Calculated properties

According to band alignment (HSE06, as a correction to r2SCAN+rVV10), the (1 1 0) facet of tetragonal CdRb₂SnTe₄ (space group I4̄2m) (remark: about 1.5 eV more on a face of like energy) has a limiting overpotential available for splitting neutral water on the most stable crystal face at the HSE06 level of -1.68 eV.